| Crystal | Space group | System | Functional | Remark | Result |
|---|---|---|---|---|---|
| diamond cubic elemental silicon | Fd-3m, #227 | Fe_i–Ga_Si, charge +1, spin 2, about Cs symmetry, nucleus: Si with 4 Si at 2.35 to 2.42 Å and 1 Fe at 2.46 Å, 2.46 Å from the atom with the most spin, mean of 2 alike | PBEsol on HSE06 geometries | - | net spin within the atom's Voronoi cell 0.072 electrons |
| ferroelectric orthorhombic hafnium(IV) oxide | - | V_Hf center, charge -3, spin 1/2, about C1 symmetry, nucleus: Hf with 7 O at 2.03 to 2.26 Å, 3.2 Å from the atom with the most spin | PBEsol on HSE06 geometries | this charge is never the stable one; the electron may be partly the host's own | net spin within the atom's Voronoi cell -0.003 electrons |
| sinoite (disilicon dinitride oxide) | - | Ti_Si center, charge -2, spin 1, about C1 symmetry, nucleus: Si with 1 O at 1.64 Å and 3 N at 1.64 to 1.75 Å, 3.31 Å from the atom with the most spin | DD-PBE0 on HSE06 geometries | this charge is never the stable one; the ground state is unsure | net spin within the atom's Voronoi cell 0.013 electrons |
| 4H-carborundum | - | V_Si–V_C, 4H polytype, charge -3, spin 1/2, on the hexagonal site of C and the quasi-cubic site of Si, about Cs symmetry, nucleus: Si with 4 C at 1.87 to 1.90 Å, 6.2 Å from the atom with the most spin, mean of 2 alike | DD-PBE0 on HSE06 geometries | - | net spin within the atom's Voronoi cell 0.011 electrons |
| β-trisilicon tetranitride | P6_3/m, #176 | Y_Si center, charge -2, spin 1/2, about Cs symmetry, nucleus: Si with 4 N at 1.71 to 1.74 Å, 4.63 Å from the atom with the most spin | hybrid DFT (HSE06) | this charge is never the stable one | net spin within the atom's Voronoi cell 0.027 electrons; N_s↑ − N_s↓ in the atom's PAW sphere 0.010 electrons; p-orbital spin population in the atom's PAW sphere 0.013 electrons; d contribution to the site's PAW-sphere spin magnetisation 0.002 electrons |
| α-quartz silicon(IV) oxide | P3_221, #154 | Ge_Si–Ge_Si, charge -1, spin 1/2, about C1 symmetry, nucleus: Si with 4 O at 1.58 to 1.63 Å, 3.2 Å from the atom with the most spin | hybrid DFT (HSE06) | this charge is never the stable one | net spin within the atom's Voronoi cell 0.004 electrons; N_s↑ − N_s↓ in the atom's PAW sphere 0.002 electrons; p-orbital spin population in the atom's PAW sphere 0.002 electrons |